First-principles data

With DFT (LDA), we obtain for a sheet of BN (P-6m2) (1 layer) (remark: doubtful: the pseudopotential, basis or grid may have caused an error) an E_vac − E_CBM of 1.59 eV. As measured, BN (cubic, F-43m) has an electron affinity of -0.3 eV.